Computed values

- SnZrTiS6 (No. 8): RS-DDH calculated electronic band gap 1.18 eV
- Pt4MoW (No. 123): optB88-vdW ΔEf -0.32 eV/atom